Simulation summary

compound	symmetry	method	result
O3 P1 S1 Tl3	P63	r²SCAN+rVV10	O quadrupolar coupling constant C_Q (absolute value) 4.50 MHz; position of the highest-frequency peak in the oxygen NQR spectrum 1.28 MHz; EFG V_zz (S) 12.9 ×10²¹ V/m²; S-site field-gradient asymmetry parameter 0.00; S quadrupolar coupling constant C_Q (absolute value) 21.6 MHz; position of the highest-frequency peak in the sulfur NQR spectrum 10.8 MHz
Pd1 Sn1 Zr4	P4/mcc	r²SCAN	Pd quadrupolar coupling constant C_Q (absolute value) 15.5 MHz; position of the highest-frequency peak in the palladium NQR spectrum 4.65 MHz; EFG V_zz (Sn) 18.6 ×10²¹ V/m²; Sn-site field-gradient asymmetry parameter 0.00
Ag3 As4 Mg1 Sr2	P-4m2	r²SCAN	Mg quadrupolar coupling constant C_Q (absolute value) 0.586 MHz; position of the highest-frequency peak in the magnesium NQR spectrum 0.176 MHz
Cu2 In1 S1 Se2	Cc	r²SCAN	S quadrupolar coupling constant C_Q (absolute value) 7.94 MHz; position of the highest-frequency peak in the sulfur NQR spectrum 3.98 MHz
Ba1 O4 Sr2 Zn1	Cmcm	r²SCAN	Sr quadrupolar coupling constant C_Q (absolute value) 10.8 MHz; position of the highest-frequency peak in the strontium NQR spectrum 1.80 MHz; EFG V_zz (Zn) -3.71 ×10²¹ V/m²; Zn-site field-gradient asymmetry parameter 0.35; Zn quadrupolar coupling constant C_Q (absolute value) 10.9 MHz; position of the highest-frequency peak in the zinc NQR spectrum 3.21 MHz
Au5 Ca1 Pd1	I-4m2	r²SCAN	Pd quadrupolar coupling constant C_Q (absolute value) 67.2 MHz; position of the highest-frequency peak in the palladium NQR spectrum 20.2 MHz
Ba1 Br6 K1 Pu1	P42nm	r²SCAN+U	Ba quadrupolar coupling constant C_Q (absolute value) 17.4 MHz; position of the highest-frequency peak in the barium NQR spectrum 9.15 MHz
Cu1 Ni8 Pd2	P-1	r²SCAN	Cu quadrupolar coupling constant C_Q (absolute value) 5.79 MHz; position of the highest-frequency peak in the copper NQR spectrum 2.92 MHz
Al2 Mg1 O6 Te1	C2/c	r²SCAN	Al quadrupolar coupling constant C_Q (absolute value) 6.36 MHz; position of the highest-frequency peak in the aluminum NQR spectrum 1.69 MHz; EFG V_zz (Te) -32.8 ×10²¹ V/m²; Te-site field-gradient asymmetry parameter 0.62
O6 Rb3 Sb1 Sr2	C2/m	r²SCAN	Sb quadrupolar coupling constant C_Q (absolute value) 19.6 MHz; position of the highest-frequency peak in the antimony NQR spectrum 5.74 MHz
Ba1 F9 Mn2 Tl3	P-3m1	r²SCAN+U	Mn quadrupolar coupling constant C_Q (absolute value) 9.91 MHz; position of the highest-frequency peak in the manganese NQR spectrum 2.97 MHz
Be1 Hf1 Rb2 Se4	Fddd	r²SCAN+rVV10	Be quadrupolar coupling constant C_Q (absolute value) 0.112 MHz; position of the highest-frequency peak in the beryllium NQR spectrum 0.056 MHz; EFG V_zz (Hf) -12.4 ×10²¹ V/m²; Hf-site field-gradient asymmetry parameter 0.46; Hf quadrupolar coupling constant C_Q (absolute value) 1010 MHz; position of the highest-frequency peak in the hafnium NQR spectrum 212 MHz
C16H16ClNO3S	P21	r²SCAN+rVV10	S quadrupolar coupling constant C_Q (absolute value) 31.2 MHz; position of the highest-frequency peak in the sulfur NQR spectrum 17.3 MHz; EFG V_zz (Cl) 34.8 ×10²¹ V/m²; Cl-site field-gradient asymmetry parameter 0.12; Cl quadrupolar coupling constant C_Q (absolute value) 68.8 MHz; position of the highest-frequency peak in the chlorine NQR spectrum 34.5 MHz
Sc1 Te4 Zr1	P2/m	r²SCAN+rVV10	Zr quadrupolar coupling constant C_Q (absolute value) 12.0 MHz; position of the highest-frequency peak in the zirconium NQR spectrum 3.45 MHz
Al1 Cu1 Hg2 S4	I-4	r²SCAN	Al quadrupolar coupling constant C_Q (absolute value) 1.00 MHz; position of the highest-frequency peak in the aluminum NQR spectrum 0.301 MHz; EFG V_zz (S) -3.63 ×10²¹ V/m²; S-site field-gradient asymmetry parameter 0.13; S quadrupolar coupling constant C_Q (absolute value) 6.09 MHz; position of the highest-frequency peak in the sulfur NQR spectrum 3.05 MHz
Ni2 O8 Sr1 V2	I41cd	r²SCAN+U	Ni quadrupolar coupling constant C_Q (absolute value) 8.12 MHz; position of the highest-frequency peak in the nickel NQR spectrum 4.10 MHz; EFG V_zz (V) -1.63 ×10²¹ V/m²; V-site field-gradient asymmetry parameter 0.48; V quadrupolar coupling constant C_Q (absolute value) 2.05 MHz; position of the highest-frequency peak in the vanadium NQR spectrum 0.429 MHz